Calculated properties

When Si5GeC2Sn2 (Cm) is calculated with MACE-MPA-0 (machine-learned potential), the formation energy from the elements is 0.27 eV atom⁻¹. When ScY<sub>4</sub>S<sub>4</sub> (I4/m) is calculated with r2SCAN+SOC, the formation energy from the elements is -2.00 eV atom⁻¹. When Ir<sub>2</sub>SrSi<sub>2</sub> (I4/mmm) is calculated with GGA-PBEsol, the formation energy from the elements is -0.90 eV atom⁻¹. We ran r2SCAN-L on Mo<sub>2</sub>TaS<sub>3</sub>Se<sub>3</sub> (Cm) (remark: doubtful: it includes the strain energy of another functional's geometry) and found that its formation energy from the elements is -0.90 eV atom⁻¹.